First-principles data

r2SCAN run on rocksalt chromium monocarbide finished: volume = 8.9 Å^3/atom
PBEsol run on Y3Ni2RhSb3 [Imm2] finished: volume = 21.3 Å^3/atom
r2SCAN run on Cu3NbO4 [I-42m] finished: volume = 12.3 Å^3/atom
r²SCAN+D4 run on Bi₂Ge₃Se₆ [R3̄m, No. 166] finished: volume = 25.6 Å^3/atom